First-principles data

- wurtzite GaN, Mn atom occupying a Ga lattice site, charge state +2, S = 1, approximately C_3v symmetry: r2SCAN on HSE06 geometries net spin on all the Ga atoms 0.12 electrons, net spin on all the Mn atoms 1.99 electrons, net spin on all the N atoms -0.11 electrons
- Ga1 In1 O4 Zn1 (P2/m), Re atom occupying a Ga lattice site, Ga/Zn row ordering, q = +3, S = 1/2, near-Cs symmetry: PBEsol on HSE06 geometries net spin on all the Ga atoms 0.02 electrons, net spin on all the In atoms 0.02 electrons, net spin on all the O atoms 0.35 electrons, net spin on all the Re atoms 0.61 electrons, net spin on all the Zn atoms 0.01 electrons
- beta-Ga2O3, Ga vacancy, defect charge +1, spin quantum number 1, Ga lattice site coordinated to 4 O, ⟨d⟩ = 1.84 Å, point symmetry approx. C1: r2SCAN on HSE06 geometries (remark: a lower, rearranged state exists; the state is in doubt) net spin on all the Ga atoms -0.02 electrons, net spin on all the O atoms 2.02 electrons